With WC, we obtain for PdCu4Au2 (space group P-4m2) (remark: doubtful: it includes the strain energy of another functional's geometry) a formation energy of 0.04 eV/atom.
Calculations on Fe2Pd4CuAg (space group No. 123) (1/1 SL) with WC (remark: doubtful: it includes the strain energy of another functional's geometry) yield a formation energy of -0.07 eV/atom.
With PBEsol, we obtain for Ca2Pb4Te3Se3 (space group Pmmn) (2 + 2 superlattice) a formation energy of -0.88 eV/atom.
With vdW-DF, we obtain for HfZrN2 (space group P63/mmc) (remark: doubtful: it includes the strain energy of another functional's geometry) a formation energy of -1.96 eV/atom.
Calculations on Ru6Co4CuNi (space group No. 156) (1/1 SL) with LDA (remark: doubtful: it includes the strain energy of another functional's geometry) yield a formation energy of 0.13 eV/atom.
Calculations on β-Cr2N (space group P-31m) with r2SCAN+rVV10 yield a formation energy of -0.31 eV/atom. When Cr2N (P-31m) is measured, the formation enthalpy is -114.22 kJ/mol (298 K).
With PBEsol, we obtain for ordered PtPdNiAl0.5Ga0.5 (space group No. 47) (1/1 SL) a formation energy of -0.53 eV/atom.
With PET-OMAD-S (machine-learned potential), we obtain for ordered Hf0.5Ti0.5V2MoN2 (space group No. 25) (1/1 SL) a formation energy of -0.93 eV/atom.
With PBEsol, we obtain for TaVNi6 (space group P21/m) (2 + 2 superlattice) a formation energy of -0.31 eV/atom.
Calculations on post-perovskite MgGeO3 (space group Cmcm) with r2SCAN yield a formation energy of -2.26 eV/atom. Experiment gives MgGeO3 (phase not stated) a formation enthalpy of -1208.3 kJ/mol (298 K).
Calculations on antiperovskite Ca3SnO (space group Pm-3m) with r2SCAN yield a formation energy of -1.82 eV/atom.
With BEEF-vdW, we obtain for ordered In0.5Ga0.5VO4 (space group No. 3) (1/1 SL) a formation energy of -2.03 eV/atom.
Calculations on HfSnPb (space group No. 38) (1/1 SL) with LAK (remark: doubtful: it includes the strain energy of another functional's geometry) yield a formation energy of 0.20 eV/atom.
Calculations on BaMgCoGa2 (space group P4/mmm) with SOGGA yield a formation energy of -0.29 eV/atom.
Calculations on RhAuCd2In2 (space group No. 99) (1/1 SL) with HSE06 yield a formation energy of -0.25 eV/atom.
With MS0, we obtain for Zr4FeCo (space group No. 97) (remark: doubtful: it includes the strain energy of another functional's geometry) a formation energy of -0.20 eV/atom.
With PET-OMat-S (machine-learned potential), we obtain for ordered Mo0.5W0.5CrNi (space group No. 51) (2/2 SL) a formation energy of 0.05 eV/atom.
Calculations on ordered Zn0.5Cd0.5S0.25Se0.25Te0.5 (space group No. 81) (2/2 SL) with PET-MAD-S 1.6+D3(BJ) (machine-learned potential) yield a formation energy of -0.68 eV/atom.
Calculations on ordered K0.5Rb0.5CuC2 (space group No. 123) (2/2 SL) with LDA (remark: doubtful: it includes the strain energy of another functional's geometry) yield a formation energy of 0.55 eV/atom.
Calculations on Pb3SnSeSTe2 (space group No. 8) (1/1 SL) with MACE-MPA-0 (machine-learned potential) yield a formation energy of -0.44 eV/atom.
Calculations on NiPtZn6 (space group No. 129) (2/2 SL) with optB88-vdW yield a formation energy of -0.37 eV/atom.
With r2SCAN, we obtain for ordered Pd3Al0.5In0.5 (space group No. 225) (1/1 SL) a formation energy of -0.53 eV/atom.
Calculations on Hf2CoNi (space group Amm2) with HSE06 (remark: doubtful: it includes the strain energy of another functional's geometry) yield a formation energy of -0.32 eV/atom.
Calculations on ordered Hf0.5Ti0.5CoB3 (space group No. 12) (2/2 SL) with r2SCAN yield a formation energy of -0.70 eV/atom.